Calculated properties

Task: estimate the transition-state theory on rev-vdW-DF2//r²SCAN+rVV10 (no better than guessing on published processes) result for the initial uptake of bis(cyclopentadienyl)cobalt after the inhibitor aniline (100 Pa; a layer with a one-molecule gap in each cell wherever it stays) on pair of bare Co(0001) and, as its reference, amorphous SiO2 with 4.1 OH/nm² (P_prec = 10 Pa) (remark: this method missed its lab check on sticking probabilities; first steps on ideal surfaces, not a film's selectivity; one patch of a glass that a learned potential made; the slab has a lower form; this approach missed its lab check on selectivity; uptake on Co(0001) is rough).
Answer: log10 of the uptake rate on Co(0001) over that on SiO2 (150 °C) 11.5, log10 of the uptake rate on Co(0001) over that on SiO2 (250 °C) 9.1 and log10 of the uptake rate on Co(0001) over that on SiO2 (350 °C) 7.5